Relaxed structures from a DFT study of cyclo[CCCHCHCH] adsorbed on Si/Ti-terminated Ti5Si3(0001)

They can include metastable forms and reference structures, such as a clean host or a free molecule. Learned potentials proposed many of the starting structures, and made any amorphous part.

A slab (C5H3Si36Ti54, net moment 0.7 μB), relaxed in rev-vdW-DF2 with the first 48 atoms held:
98
Lattice="12.894 0 0 -6.447 11.1665 0 0 0 25" pbc="T T F"
Si 6.447 0.807 6
Si 2.525 1.458 6
Si 10.369 1.458 6
Ti 0 1.858 6
Ti 4.838 2.793 6
Ti 8.056 2.793 6
Si 0 4.529 6
Si 3.922 5.18 6
Si 8.972 5.18 6
Ti 6.447 5.58 6
Ti -1.609 6.515 6
Ti 1.609 6.515 6
Si 6.447 8.251 6
Si -2.525 8.902 6
Si 2.525 8.902 6
Ti 0 9.303 6
Ti -4.838 10.237 6
Ti 4.838 10.237 6
Ti 4.298 0 7.276
Ti 8.596 0 7.276
Ti -2.149 3.722 7.276
Ti 2.149 3.722 7.276
Ti -4.298 7.444 7.276
Ti 4.298 7.444 7.276
Ti 1.609 0.929 8.552
Ti 11.285 0.929 8.552
Ti 6.447 1.864 8.552
Si 3.922 2.264 8.552
Si 8.972 2.264 8.552
Si 0 2.915 8.552
Ti 4.838 4.651 8.552
Ti 8.056 4.651 8.552
Ti 0 5.586 8.552
Si -2.525 5.987 8.552
Si 2.525 5.987 8.552
Si 6.447 6.637 8.552
Ti -1.609 8.373 8.552
Ti 1.609 8.373 8.552
Ti 6.447 9.308 8.552
Si -3.922 9.709 8.552
Si 3.922 9.709 8.552
Si 0 10.36 8.552
Ti 4.298 0 9.829
Ti 8.596 0 9.829
Ti -2.149 3.722 9.829
Ti 2.149 3.722 9.829
Ti -4.298 7.444 9.829
Ti 4.298 7.444 9.829
Ti 4.878 2.805 11.031
Ti 6.459 5.556 11.031
Si 2.58 1.478 11.147
Si 10.341 1.472 11.093
Ti 0.014 1.831 11.084
Ti 8.011 2.828 11.088
Si 0.008 4.505 11.064
Si 3.901 5.194 11.11
Si 9.012 5.21 11.114
Ti -1.567 6.525 11.071
Ti 1.587 6.531 11.086
Si 6.452 8.199 11.136
Si -2.533 8.899 11.05
Si 2.554 8.914 11.082
Ti 0.008 9.258 11.078
Ti -4.858 10.246 11.091
Ti 4.872 10.24 11.085
Si 6.447 0.758 11.164
Ti -2.086 3.732 12.503
Ti 2.099 3.757 12.533
Ti 4.257 7.442 12.544
Ti -4.222 7.488 12.532
Ti -2.156 11.04 12.526
Ti 2.164 11.125 12.536
Ti 11.307 0.909 13.439
Si 3.817 2.177 13.411
Ti 5.027 4.553 13.425
Ti 1.552 0.89 13.478
Ti 8.023 4.64 13.521
Ti 0.016 5.56 13.459
Si 6.471 6.713 13.498
Ti -1.618 8.357 13.458
Ti 1.648 8.356 13.47
Ti 6.447 9.335 13.49
Si 9.005 2.276 13.562
Ti 6.355 1.783 13.723
Si -0.005 2.865 13.725
Si -2.489 5.984 13.659
Si 2.523 5.979 13.703
Si 3.96 9.718 13.71
Si 0.014 10.281 13.68
Si -3.97 9.722 13.766
C 6.569 3.745 14.779
C 7.776 2.932 14.957
C 5.544 3.124 15.567
H 4.541 3.518 15.768
C 7.44 1.86 15.858
H 8.115 1.065 16.168
C 6.073 1.954 16.188
H 5.515 1.266 16.822

A slab (C5H3Si36Ti54, net moment 1.7 μB), relaxed in rev-vdW-DF2 with the first 48 atoms held:
98
Lattice="12.894 0 0 -6.447 11.1665 0 0 0 25" pbc="T T F"
Si 6.447 0.807 6
Si 2.525 1.458 6
Si 10.369 1.458 6
Ti 0 1.858 6
Ti 4.838 2.793 6
Ti 8.056 2.793 6
Si 0 4.529 6
Si 3.922 5.18 6
Si 8.972 5.18 6
Ti 6.447 5.58 6
Ti -1.609 6.515 6
Ti 1.609 6.515 6
Si 6.447 8.251 6
Si -2.525 8.902 6
Si 2.525 8.902 6
Ti 0 9.303 6
Ti -4.838 10.237 6
Ti 4.838 10.237 6
Ti 4.298 0 7.276
Ti 8.596 0 7.276
Ti -2.149 3.722 7.276
Ti 2.149 3.722 7.276
Ti -4.298 7.444 7.276
Ti 4.298 7.444 7.276
Ti 1.609 0.929 8.552
Ti 11.285 0.929 8.552
Ti 6.447 1.864 8.552
Si 3.922 2.264 8.552
Si 8.972 2.264 8.552
Si 0 2.915 8.552
Ti 4.838 4.651 8.552
Ti 8.056 4.651 8.552
Ti 0 5.586 8.552
Si -2.525 5.987 8.552
Si 2.525 5.987 8.552
Si 6.447 6.637 8.552
Ti -1.609 8.373 8.552
Ti 1.609 8.373 8.552
Ti 6.447 9.308 8.552
Si -3.922 9.709 8.552
Si 3.922 9.709 8.552
Si 0 10.36 8.552
Ti 4.298 0 9.829
Ti 8.596 0 9.829
Ti -2.149 3.722 9.829
Ti 2.149 3.722 9.829
Ti -4.298 7.444 9.829
Ti 4.298 7.444 9.829
Ti -1.595 6.538 11.03
Ti 1.578 6.544 11.031
Si 6.453 8.246 11.05
Si 6.449 0.776 11.093
Si 2.542 1.476 11.065
Si 10.343 1.477 11.083
Ti -0.003 1.831 11.087
Ti 4.855 2.82 11.084
Ti 8.037 2.821 11.084
Si -0.002 4.505 11.108
Si 3.875 5.218 11.148
Si 9.014 5.21 11.137
Ti 6.449 5.558 11.091
Si -2.573 8.923 11.113
Ti -0.009 9.246 11.091
Ti -4.869 10.27 11.069
Ti 4.871 10.267 11.078
Si 2.567 8.926 11.164
Ti 4.261 0.049 12.504
Ti 8.622 0.031 12.535
Ti -2.125 3.688 12.543
Ti 2.14 3.66 12.533
Ti 4.411 7.499 12.527
Ti 8.517 7.486 12.532
Ti 6.453 1.893 13.44
Ti -0.012 5.799 13.425
Si 2.652 5.937 13.412
Ti 1.624 0.955 13.459
Ti 11.277 0.97 13.47
Ti 4.899 4.62 13.478
Ti 8.03 4.635 13.488
Si -2.603 5.968 13.496
Ti -1.588 8.348 13.517
Ti 6.464 9.309 13.458
Si -0.027 10.38 13.569
Si 3.967 2.284 13.723
Si 8.945 2.291 13.708
Si 0.006 2.913 13.707
Ti 1.723 8.33 13.723
Si -3.939 9.741 13.655
Si 3.981 9.759 13.68
Si 6.458 6.588 13.768
C -0.089 7.538 14.773
C 0.021 8.988 14.96
C 0.955 6.948 15.555
H 1.107 5.879 15.75
C 1.117 9.219 15.864
C 1.71 7.981 16.186
H 1.474 10.197 16.183
H 2.583 7.83 16.82
